When chlorine incorporated in place of oxygen in an amorphous oxide of In, Ga and Zn in the atomic ratio 3:1:1 (charge +1, as a chloride ion, with Cl bonded to In at 2.59 Å, In at 2.71 Å, In at 2.92 Å, In at 2.97 Å) is calculated with r2SCAN (remark: a learned potential made the glass), the highest defect-mode frequency in the harmonic, fixed-host approximation is 242 cm^-1 and the net Bader charge of that chlorine atom is -0.66 e. We ran r2SCAN on fluorine substituting for oxygen in amorphous indium zinc oxide with In:Zn = 1:5 (charge +1, as a fluoride ion, with F bonded to Zn at 2.07 Å, In at 2.23 Å, Zn at 2.24 Å) (remark: a learned potential made the glass) and found that its highest defect-mode frequency in the harmonic, fixed-host approximation is 301 cm^-1 and its net Bader charge of that fluorine atom is -0.80 e.